Calculated properties

Q: What does DFT (r2SCAN) give for orthorhombic calcium silicon nitride (at 600 K)?
A: The lattice thermal conductivity is 2.3 W/(m K), the isotopically pure lattice thermal conductivity is 2.3 W/(m K), the lattice thermal conductivity in 100 nm grains is 2.1 W/(m K), the lattice thermal diffusivity is 0.77 mm²/s, the isochoric heat capacity is 3.02 MJ/(m³ K) and the heat capacity weighted anharmonic linewidth percent of frequency is 5.9.

Task: estimate the r2SCAN+rVV10 result for Na2Ca3Br8 [#12] (at 300 K).
Answer: frequency below which heat is carried (50%) 25 cm-1 and frequency below which heat is carried (90%) 103 cm-1